{"formula": "solid Au(C12H27P)(C6H9) (C12H27P has SMILES CC(C)(C)P(C(C)(C)C)C(C)(C)C, C6H9 has SMILES [C-]#CC(C)(C)C)", "case": "molecular crystal, space group Pna21, 4 formula units per primitive cell", "xc": "r²SCAN-D4//rev-vdW-DF2", "remark": "the same calculation in rev-vdW-DF2 missed its lab check on differences between like compounds", "sublimation energy at 0 K without ZPE [kJ/mol]": 132.8, "enthalpy of sublimation at 298 K [kJ/mol]": 129.5, "D4 dispersion contribution to the static sublimation energy [kJ/mol]": 82.9}
{"formula": "zinc blende gallium monoarsenide", "sg": "F-43m, #216", "case": "nearest-neighbor Cu_Ga–H_i pair, total spin moment of 1 μB in the 0 charge state and 0 μB in the -1 charge state", "xc": "DFT-r2SCAN", "remark": "depends on the cell's size; such barriers missed their lab check, and real ones can be far lower", "E_b,n (classical, CC diagram, q = 0 before capture) [eV]": 1.54, "Marcus barrier for hole capture in charge state -1 [eV]": 0.04}
{"formula": "hydroxylated α-Al2O3(0001), with 5.1 terminal OH and 5.1 bridging OH per nm²", "case": "band of the antisymmetric Al-O stretch of OH bonded to three Al (mixed with the bend of OH bonded to Al; motion of the slab's own bonds; 9 modes per cell), 1.4 nm² cell", "xc": "r²SCAN+rVV10", "remark": "such values missed their lab check in r2SCAN+rVV10", "lower end of the band's harmonic frequency range [1/cm]": 627, "position of the band's highest-lying mode in the harmonic approximation [1/cm]": 651}
{"formula": "monoclinic gallium sesquioxide", "case": "nearest-neighbor Be_Ga–V_O pair, Ga site with 4 O neighbours at a mean 1.84 Å and O site with 3 Ga neighbours at a mean 1.91 Å, magnetic moment 1 μ_B at q = 0 and 0 μ_B at q = -1, metastable configuration at q = -1", "xc": "DFT-HSE06", "remark": "one charge is never the lowest (negative U); such values missed their lab check", "lattice relaxation energy in charge state 0, starting from the relaxed structure of charge state -1 [eV]": 1.92, "Huang–Rhys factor S for relaxation in charge state 0 from the geometry of charge state -1": 74, "effective phonon frequency ħΩ for charge state 0 in the 0/-1 configuration coordinate diagram [meV]": 23, "effective phonon frequency ħΩ for charge state -1 in the 0/-1 configuration coordinate diagram [meV]": 23}
{"formula": "HfZrO4", "sg": "Pc", "case": "C on O's site next to Ti on Hf's site, polar orthorhombic phase, Hf and Zr in alternate (001) planes, charge -1, spin 1/2, on the O site with 2 Hf and 1 Zr at a mean 2.11 Å, about C1 symmetry, nucleus: O with 1 Hf at 2.07 Å, 2 Zr at 2.08 to 2.19 Å and 1 Ti at 2.42 Å, 2.79 Å from the atom with the most spin", "xc": "r²SCAN on HSE06 geometries", "remark": "this charge is never the stable one", "¹⁷O quadrupole coupling constant [MHz]": -1.45, "spin-up minus spin-down electron count in the atom's Voronoi cell [electrons]": 0.034}
{"formula": "α-cristobalite SiO2(101) with 4.9 F per nm²", "case": "C atom (bonded to 3 H and Si; one of 2 alike) of intact adsorbed SiMe2(NMe2)2, coverage 0.61 per nm²", "xc": "PBEsol ΔSCF on r²SCAN+rVV10 geometries", "remark": "not checked against measurements", "C 1s binding energy shift relative to C bonded to 3 H and one Si in gas-phase SiMe2(NMe2)2 [eV]": 0.94}
{"formula": "bimolecular gas-phase abstraction step SiCl3 + HfF4 → SiCl3F + HfF3", "xc": "ωB97X-D3(BJ)", "entropy of reaction at 298 K and 1 bar [J/(mol K)]": 3.5, "ΔZPE_rxn [kJ/mol]": 2.3}
{"formula": "amorphous oxide of Ga and Zn in the atomic ratio 1:2", "case": "O atom (bonded to 1 Ga and 2 Zn at 1.80 to 1.92 Å), pristine structure from quench run 3", "xc": "HSE06 on r²SCAN geometries", "remark": "such values missed their lab check; a learned potential made the glass", "¹⁷O quadrupole coupling constant (C_Q) [MHz]": 4.86}
{"formula": "amorphous oxide of In and Ga in the atomic ratio 1:5", "case": "O atom (bonded to 1 In and 2 Ga; 2.73 Å from the defect) at interstitial H (charge -1; as H on metal; nearest metals Ga at 1.6 Å, In at 2.0 Å, In at 3.3 Å, Ga at 3.4 Å and Ga at 3.5 Å)", "xc": "DFT-r2SCAN", "remark": "such values missed their lab check; a learned potential made the glass; usually not the lowest form at this charge; the sign means little, as η is near 1", "¹⁷O quadrupole coupling constant (C_Q) [MHz]": 4.79, "η (EFG)": 0.92}
{"formula": "LaCl3(10-10)", "case": "top La atom (originally bonded to 8 Cl) carrying 1 acnac (the surface has 1 Cl fewer; acnac = 4-iminopent-2-en-2-olate), cell area 1.96 nm²", "xc": "r²SCAN+rVV10", "QTAIM charge of the La atom [e]": 2.17, "overall QTAIM (Bader) charge of the ligands [e]": -0.65, "outward relaxation of the La atom [Å]": -0.04, "shortest La–surface bond length [Å]": 2.89, "number of bonds still linking the La atom to the surface": 7}
{"formula": "4H-SiC", "sg": "P63mc", "case": "vanadium (V, which isn't a vacancy) on Si's site next to interstitial F, 4H polytype, charge +1, spin 1/2, on the quasi-cubic site of Si, about C1 symmetry, nucleus: Si with 4 C at 1.87 to 1.89 Å, 3.22 Å from the atom with the most spin", "xc": "DFT-HSE06", "spin-up minus spin-down electron count in the atom's Voronoi cell [electrons]": 0.002, "s contribution to the site's PAW-sphere spin magnetisation [electrons]": 0.001, "p contribution to the site's PAW-sphere spin magnetisation [electrons]": 0.001}
{"formula": "Ta(cyclo[CCHCHCHCH]) adsorbed on Si-terminated TaSi2(10-12) precovered with 11.8 Si per nm²", "case": "A = 1.53 nm²", "xc": "rev-vdW-DF2", "sum of net atomic Bader charges over the adsorbate [e]": 0.07, "work function change upon adsorption, ΔΦ [eV]": -0.39, "maximum harmonic vibrational wavenumber of the adsorbate [1/cm]": 3150}
{"formula": "exchange reaction WBr5(g) + GeH4(g) → WHBr4(g) + GeH3Br(g)", "xc": "ωB97X-D3(BJ)", "entropy of reaction at 298 K and 1 bar [J/(mol K)]": 25.3, "ΔZPE_rxn [kJ/mol]": 4.3}
{"formula": "the reaction Al(CH3)2Cl* → Al(CH3)Cl* + CH3* on Al/Rh-terminated RhAl(110) precovered with 11.9 F per nm²", "case": "1.01 nm² cell", "xc": "harmonic transition-state theory on optB88-vdW//rev-vdW-DF2", "remark": "the same calculation in rev-vdW-DF2 missed its lab check on clean surfaces' barriers; the surface itself rearranges; the layer rearranges into a higher form than its reference, and a lower one may exist; an adsorbed state may be short-lived; it may split as it lands; the layer has a lower arrangement that the search missed; the saddle has no imaginary mode on a rigid slab; may include a further rebuilding of the surface; may be too fast, as any rise to the separated fragments isn't counted", "log₁₀ of the forward rate constant k_f (s⁻¹) at 200 °C": 12.2, "log₁₀ of the forward rate constant k_f (s⁻¹) at 300 °C": 12.2, "log₁₀ of the forward rate constant k_f (s⁻¹) at 400 °C": 12.3}
{"formula": "reaction Mo(N(CH3)2)4(g) + 4 NH3(g) → Mo(s) + 8 HCN(g) + 14 H2(g)", "xc": "optB88-vdW//rev-vdW-DF2", "remark": "this method missed its lab check, putting depositions too far uphill", "electronic contribution to the reaction energy [eV]": 15.94, "thermodynamic driving force as ΔG of reaction at 200 °C, each gas at 1 bar [eV]": 1.71, "thermodynamic driving force as ΔG of reaction at 300 °C, each gas at 1 bar [eV]": -0.56, "thermodynamic driving force as ΔG of reaction at 400 °C, each gas at 1 bar [eV]": -2.87}
{"formula": "wurtzite gallium mononitride", "sg": "P63mc, #186", "case": "nearest-neighbor F_i–H_i pair, overall spin moment 1 μB when the defect charge is +1, 0 μB when it is 0, metastable arrangement when it is 0", "xc": "HISS + one-dimensional multiphonon theory with HSE06 coupling", "remark": "the same atoms are lower as another defect; the carrier changes its orbital on the way; other routes probably dominate; such values missed their lab check badly, and real capture can be far faster", "σ_n(T = 300 K) for direct multiphonon capture of an electron at a defect of charge +1 [cm²]": 7.2e-21}
{"formula": "Si–H cleavage reaction of SiF3-H with NH2O⁻ in water", "case": "1 M etchant, 3 more waters treated explicitly, associative channel", "xc": "r²SCAN-D4/SMD//B3LYP-D4", "remark": "this method missed its lab check; no saddle was found, so a constrained structure stands in for it", "Gibbs free energy of the first transition state (Si-O bond formation) relative to the separated reactants at 25 °C [kJ/mol]": 37.7}
{"formula": "interstitial B at the Σ9 (221)[1-10] symmetric tilt grain boundary in CsCl-type NiAl", "case": "1 B atom per 0.25 nm² of GB, loaded normal to the GB at 0 K, lateral dimensions fixed, 56-site bicrystal, minimum width 4.0 Å, GB spacing 14 Å, strain relative to the clean bicrystal length, tension positive", "xc": "DFT-PBEsol", "remark": "a lower structure of the boundary may exist", "tensile stress at 0% strain [GPa]": -6.7, "tensile stress at 3% strain [GPa]": 1.3, "tensile stress at 6% strain [GPa]": 7.7, "tensile stress at 9% strain [GPa]": 12.3, "tensile stress at 12% strain [GPa]": 15.3, "tensile stress at 15% strain [GPa]": 17.5}
{"formula": "3-atom Ta cluster on bare β-Si3N4(0001)", "case": "most stable cluster geometry obtained, surface reaction not included", "xc": "DFT-PBEsol", "remark": "the same calculation in r2SCAN+rVV10 missed its lab check; an atom lies within the surface; the intact adatom is only metastable; rests on an intact structure that is metastable against reacting with the surface; the surface is metastable, as it has a lower form", "E_detach (one atom to an isolated adatom) [eV]": -0.74}
{"formula": "amorphous oxide of Ga and Zn in the atomic ratio 1:5", "case": "O atom (neighbours Ga at 1.84 Å (which has 4 O), Zn at 1.87 Å (3 O), Zn at 1.94 Å (4 O); 2.41 Å from the defect) at an O vacancy (charge +2; the missing O was bonded to 1 Ga and 3 Zn; nearest metals Zn at 2.1 Å, Zn at 2.2 Å, Zn at 2.3 Å, Ga at 2.4 Å and Zn at 3.5 Å), spectrum broadened by 1 eV, photon energies calibrated using the experimental ZnO peak", "xc": "LAK with a full core hole on r²SCAN geometries", "remark": "such values missed their lab check; a learned potential made the glass; includes a lasting rearrangement of the glass", "photon energy at which the O K-edge absorption cross section first reaches 0.25 Mb [eV]": 531.92, "O K-edge XAS centroid (528–548 eV) [eV]": 538.57, "O K-edge NEXAFS peak position (1st of 3) [eV]": 533.3, "absorption peak position E_peak at the O K edge (peak 2 of 3) [eV]": 535.3, "oxygen K-edge NEXAFS peak position (3rd peak out of 3) [eV]": 545.8}
{"formula": "hydrolysis of SiH2(OH)–GeH3 (a cluster mimicking SiGe) at the Si–Ge bond promoted by H3PO4(aq)", "case": "3 extra explicit H2O, [etchant] = 1 M, direct route, no adduct", "xc": "r²SCAN-D4/SMD//B3LYP-D4", "remark": "this method missed its lab check; the change with temperature is unreliable; ωB97M-V's barriers for Ge and SiGe are far above those from measured etch rates", "log10 k (Eyring, per bond, k in s⁻¹, 80 °C, 1 M etchant)": -2.4, "log10 k (Eyring, per bond, k in s⁻¹, 160 °C, 1 M etchant)": -1.3}
{"formula": "a shorted capacitor of polar (Pca21) Hf0.5Zr0.5O2 (111) between Pt(111) electrodes", "case": "6 cation planes thick, ordered alloy, fcc Pt strained to fit the film, abrupt single-domain model, polarization counted from cubic fluorite, with Al in place of all the outermost cations and 1/2 O removed for each outermost cation at its top interface, polarized toward the top interface", "xc": "r²SCAN+rVV10", "remark": "not checked against measurements; an electrode reconstructed", "out-of-plane polarization P_z of the film's central structure, evaluated at zero field with cubic fluorite as the reference [μC cm⁻²]": 35.1, "electric displacement D at the film center [μC cm⁻²]": 36.6, "out-of-plane strain at the film center relative to bulk with the same in-plane lattice parameters [%]": 0.0}
{"formula": "the gas-phase protolysis Ti(CH3O)3Cl + CH3OH → Ti(CH3O)4 + HCl", "xc": "transition-state theory with Eckart tunneling on r²SCAN-D4//ωB97X-D3(BJ)", "remark": "the same calculation in ωB97M-V missed its lab check on rates", "log10 of the bimolecular rate constant in cm³/(molecule·s) at 100 °C (high-pressure limit)": -14.9, "log10 of the bimolecular rate constant in cm³/(molecule·s) at 200 °C (high-pressure limit)": -14.4, "log10 of the bimolecular rate constant in cm³/(molecule·s) at 300 °C (high-pressure limit)": -14.3, "log10 of the bimolecular rate constant in cm³/(molecule·s) at 400 °C (high-pressure limit)": -14.3}
{"formula": "C", "sg": "Fd-3m", "case": "Y on C's site, net spin 0 μB at charge +1 and 1 μB at charge 0", "xc": "HISS", "remark": "the spin is unsure; may be a broken-symmetry spin state; such values missed their lab check", "lattice relaxation energy in charge state +1, starting from the relaxed structure of charge state 0 [eV]": 0.12, "Huang–Rhys factor S for relaxation in charge state +1 from the geometry of charge state 0": 1.2, "effective phonon frequency ħΩ for charge state +1 in the +1/0 configuration coordinate diagram [meV]": 97, "lattice relaxation energy in charge state 0, starting from the relaxed structure of charge state +1 [eV]": 0.13, "Huang–Rhys factor S for relaxation in charge state 0 from the geometry of charge state +1": 1.3, "effective phonon frequency ħΩ for charge state 0 in the +1/0 configuration coordinate diagram [meV]": 104}
{"formula": "hafnium silicate model compound SiF3-OHf(OH)3 undergoing neutral Si–O hydrolysis in aqueous medium", "case": "competing associative path, not the lowest found, 3 extra explicit waters, pure water", "xc": "r²SCAN-D4/SMD//B3LYP-D4", "remark": "this method missed its lab check; the metal has fewer neighbors than in many solids, so may react far more easily than its film; the metal may hold too few waters; forms with a further bridge, which can be much lower, were left out", "activation free energy at 25 °C (largest rise from the reactants or any earlier minimum) [kJ/mol]": 42.1}
{"formula": "amorphous oxide of In and Ga in the atomic ratio 1:1", "case": "O atom (bonded to 3 Ga; 3.85 Å from the defect) at an O vacancy with one H 2.1 Å away (charge -1; as H on metal; the missing O was bonded to 3 Ga; the metals nearest to the vacant site are Ga at 1.7 Å, In at 1.7 Å, Ga at 2.7 Å, Ga at 3.3 Å and Ga at 3.4 Å)", "xc": "DFT-r2SCAN", "remark": "not checked against measurements; a learned potential made the glass; metals trap two of the electrons, and in HSE06 such forms are almost never as stable as charge +1; includes a lasting rearrangement of the glass; without the cell's charged background, about 0.2 eV higher per unit of positive charge; with the core hole its sign may differ", "ΔE_B(O 1s, initial state) with respect to the pristine-film O average [eV]": -0.27, "initial-state O 1s core-level binding energy shift relative to the same atom in the defect-free structure [eV]": -0.03}
{"formula": "titanium(III) nitride", "sg": "Fm-3m, #225", "case": "vacancy-mediated migration of osmium, replacing titanium, with a titanium-site vacancy as its partner", "xc": "DFT-r2SCAN", "remark": "this method missed its lab check", "activation energy of diffusion at a fixed vacancy concentration [eV]": 3.28}
{"formula": "amorphous In2O3", "case": "O atom (bonded to 3 In; 2.27 Å from the defect) at interstitial H (charge -1; as a hydroxyl; nearest metals In at 2.5 Å, In at 2.7 Å, In at 2.9 Å, In at 2.9 Å and In at 3.1 Å)", "xc": "DFT-r2SCAN", "remark": "such values missed their lab check; a learned potential made the glass; the structure isn't a minimum in HSE06; it may ionize in a larger cell; metals trap two of the electrons, and in HSE06 such forms are almost never as stable as charge +1", "¹⁷O quadrupole coupling constant (C_Q) [MHz]": 4.95, "η (EFG)": 0.70}
{"formula": "V_O+N near the 4H-SiC(0001)/Al2O3 interface", "case": "0.8 Å into the amorphous Al2O3 from interface 1, the Si face (0001) of 4H-SiC against Al2O3", "xc": "HISS", "remark": "one site in one model; includes a wider rearrangement of the stack; the same calculation in HSE06 missed its lab check", "(0/-1) charge transition level above the VBM of 4H-SiC [eV]": 1.25}
{"formula": "La2O3(0001) (hexagonal, hydroxylated, 10.0 OH/nm²)", "case": "surface O atom (bonded to H and 2 La, and to C of the adsorbate; donating an H bond to O; 0.1 Å above the adsorbate-free surface's top heavy atom) beside intact adsorbed HCOOH, surface concentration Γ = 0.83 nm⁻²", "xc": "r²SCAN on r²SCAN+rVV10 geometries", "remark": "one of several forms of this termination; the surface is metastable, as it has a lower form; at best metastable, as a reacted form is lower; a bond of the surface opens; a little less sure, as it converged slowly", "Bader charge on O in the core-hole state, including the charge of the hole [e]": -0.77}
{"formula": "dissociation of adsorbed Al(C2H5)3 into adsorbed Al(C2H5)2 and C2H5 on the Al/Co-terminated CoAl(110) surface already bearing 4.4 C2H5 per nm²", "case": "A = 0.91 nm²", "xc": "harmonic transition-state theory on optB88-vdW//rev-vdW-DF2", "remark": "the same calculation in rev-vdW-DF2 missed its lab check on clean surfaces' barriers; an adsorbed state may be short-lived; it may split as it lands; the layer rearranges into a higher form than its reference, and a lower one may exist; getting through the layer probably has a higher barrier; may be too fast, as any rise to the separated fragments isn't counted", "log₁₀ of the forward rate constant k_f (s⁻¹) at 200 °C": 3.3, "log₁₀ of the forward rate constant k_f (s⁻¹) at 300 °C": 4.5, "log₁₀ of the forward rate constant k_f (s⁻¹) at 400 °C": 5.3}
{"formula": "F-containing As vacancy near the interface of Al2O3 on an As-terminated GaAs(001) surface", "case": "0.7 Å below the upper Al2O3/As-terminated GaAs(001) interface (interface 1), in the GaAs", "xc": "HISS", "remark": "one site in one model; shallow levels aren't counted; its depth differs with its charge", "stable charge state q for E_F anywhere in the GaAs band gap [e]": 0.00}